When the initial uptake of bis(ethylcyclopentadienyl)ruthenium after the inhibitor aniline (100 Pa; a layer with a one-molecule gap in each cell wherever it stays) on clean Co(0001) vs. SiOCH modelled as methylated a-SiO2 with 2.8 Si-CH3/nm² and 1.4 OH/nm² (10 Pa precursor partial pressure) is calculated with transition-state theory on r2SCAN+rVV10 (no better than guessing on published processes) (remark: this method missed its lab check on sticking probabilities; first steps on ideal surfaces, not a film's selectivity; one patch of a glass that a learned potential made; the slab may have a lower form; this approach missed its lab check on selectivity; uptake on Co(0001) may be too high; uptake on SiOCH is rough), the log10 of the Co(0001)/SiOCH uptake rate ratio at 250 °C is 18.6 and the log10 of the Co(0001)/SiOCH uptake rate ratio at 350 °C is 15.5.